Computed values

Crystal & Symmetry & Case & Method & Remark & Result \\
\hline
ordered Hf0.5Ti0.5TaSi4 & Pm, no. 6 & under biaxial strain of -1.2% in the (001) plane & DFT-PBE & - & density of states within about 0.4 eV of the Fermi energy 0.413 states/eV per atom; elastic strain energy 4.079 meV/atom; direction-averaged in-plane stress σ_ip (positive for tension) -3.752 GPa \\
Hf2VN3 & P-3m1, no. 164 & under biaxial strain of -1.2% in the (11-20) plane & DFT (r2SCAN) & - & density of states within about 0.4 eV of the Fermi energy 0.418 states/eV per atom; elastic strain energy 2.882 meV/atom; direction-averaged in-plane stress σ_ip (positive for tension) -4.300 GPa \\
pyrochlore Cd2Ru2O7 & - & - & WC & - & density of states within about 0.4 eV of the Fermi energy 0.664 states/eV per atom \\
LiHgC12 & P6/mmm, no. 191 & - & DFT-PBE & doubtful: it relaxed to a cell whose proportions differ from the given one's by over 8% & density of states within about 0.4 eV of the Fermi energy 0.135 states/eV per atom \\
Hf3Nb2S10 & I4/mmm, no. 139 & - & DFT-PBEsol & - & density of states within about 0.4 eV of the Fermi energy 0.677 states/eV per atom \\
ZrTa7C8 & I4/mmm, no. 139 & under biaxial strain of +2.4% in the (001) plane & WC & - & density of states within about 0.4 eV of the Fermi energy 0.304 states/eV per atom \\
ScMn6Sn4Ge2 & P6/mmm, no. 191 & - & DFT-PBEsol & - & density of states within about 0.4 eV of the Fermi energy 0.577 states/eV per atom; electron spin polarization in an energy window around E_F -9.77 %; maximum local spin moment 2.163 μB \\
Ga3B3N4P2 & P3m1, no. 156 & - & rev-vdW-DF2 & - & density of states within about 0.4 eV of the Fermi energy 0.240 states/eV per atom \\